Calculated properties

compound	space group	case	method	remark	result	measured
rhombohedral Hf3Zr2C2N3	R3m, no. 160	(0001)-plane biaxial strain: -0.8%	DFT-PBE	-	density of states within about 0.2 eV of the Fermi level 0.238 states/eV per atom; energy relative to the unstrained cell 2.669 meV/atom; mean in-plane stress, positive in tension -4.210 GPa	-
B2 CoTi	Pm-3m	-	revPBE	-	density of states within about 0.2 eV of the Fermi level 0.812 states/eV per atom; mean Fermi velocity 3.573 10⁵ m/s; spin polarisation near the Fermi level 55.14 %; largest spin moment on one atom 1.017 μB	-
rhombohedral PbZnTe2	R-3m, no. 166	-	rSCAN	-	density of states within about 0.2 eV of the Fermi level 0.115 states/eV per atom	-
tetragonal SrPbRu2O6	I-42m, no. 121	(001)-plane biaxial strain: -0.5%	DFT-PBE	-	density of states within about 0.2 eV of the Fermi level 0.474 states/eV per atom; spin polarisation near the Fermi level -34.46 %; largest spin moment on one atom 0.973 μB; energy relative to the unstrained cell 0.504 meV/atom; mean in-plane stress, positive in tension -1.271 GPa	-
hexagonal diamond Sn	P63/mmc	started as P63/mmc	TPSS	-	density of states within about 0.2 eV of the Fermi level 0.047 states/eV per atom	-
Heusler Co2MnSi	Fm-3m, no. 225	-	RPBE	-	density of states within about 0.2 eV of the Fermi level 0.312 states/eV per atom; mean Fermi velocity 5.052 10⁵ m/s; spin polarisation near the Fermi level 99.93 %; largest spin moment on one atom 2.923 μB	ordered moment = 3.6 μB (L21, for Mn)
rhombohedral Hf2Si3C3Sn2	R3m, no. 160	-	DFT (LDA)	-	density of states within about 0.2 eV of the Fermi level 0.471 states/eV per atom	-
rhombohedral Hf2CSi	R-3m, no. 166	at a pressure of 2 GPa	DFT-PBEsol	-	density of states within about 0.2 eV of the Fermi level 0.323 states/eV per atom	-
β-brass (CuZn)	Pm-3m	-	optB88-vdW	-	density of states within about 0.2 eV of the Fermi level 0.243 states/eV per atom; mean Fermi velocity 13.76 10⁵ m/s	-
rock-salt ZrN	Fm-3m	+1% uniaxial strain along [111]	DFT-PBE	-	density of states within about 0.2 eV of the Fermi level 0.335 states/eV per atom; mean Fermi velocity 10.16 10⁵ m/s; energy relative to the unstrained cell 1.290 meV/atom; uniaxial stress, positive in tension 3.114 GPa	-
tetragonal YbNi2SiGe	I4mm, no. 107	under +6.75% shear between [100] and [001]	DFT-PBE	-	density of states within about 0.2 eV of the Fermi level 0.602 states/eV per atom; energy relative to the unstrained cell 11.65 meV/atom; shear stress 3.510 GPa	-
antiperovskite La3InN	-	-	WC	-	density of states within about 0.2 eV of the Fermi level 0.520 states/eV per atom	-
hexagonal ScTaN2	P63/mmc, no. 194	under +2.25% shear between [11-20] and [0001]	rev-vdW-DF2	-	density of states within about 0.2 eV of the Fermi level 0.016 states/eV per atom	-
tetragonal Ba2FeNbO6	P4/mmm, no. 123	-	SCAN	not the ground state	density of states within about 0.2 eV of the Fermi level 0.135 states/eV per atom; spin polarisation near the Fermi level -47.39 %; largest spin moment on one atom 4.002 μB	-
rhombohedral Ga2SbCl	R-3m, no. 166	-	DFT-PBEsol	-	density of states within about 0.2 eV of the Fermi level 0.464 states/eV per atom; mean Fermi velocity 5.564 10⁵ m/s	-
trigonal TaNbCN	P3m1, no. 156	-	DFT-PBEsol	-	density of states within about 0.2 eV of the Fermi level 0.506 states/eV per atom; mean Fermi velocity 3.844 10⁵ m/s	-